Simulation summary

formula; system; theory; remark; adsorption-induced change in the spin magnetic moment of the ferromagnetic slab [μB per molecule]
unmodified nickel (111); ordered monolayer of the phosphonic acid C12H27O3P (R-PO(OH)2 → RPO3* + H2, R = dodecyl), coverage 3.85 molecules nm⁻², 1 per surface cell; rev-vdW-DF2; "not checked against measurements; uncertain by about 0.2 μB"; 0.6